Simulation summary

## clean copper (111) surface, reaction [C4H9S]* + Hf(NMe2)4 → NMe2* + [C4H9S]Hf(NMe2)3* (Hf(NMe2)4 = tetrakis(dimethylamido)hafnium) at a full inhibitor layer of diethyl sulfide (bound by Et2S → C4H9S* + ½ H2; 2.7 per nm²), less one molecule per cell,, lateral cell area: 1.48 nm²
r2SCAN+rVV10 results
Bader net atomic charge of the reacting Cu at the saddle point: 0.20 e
Bader net atomic charge of the reacting S at the saddle point: -0.23 e
Bader net atomic charge of the reacting Hf at the saddle point: 2.32 e
Bader net atomic charge of the reacting N at the saddle point: -1.14 e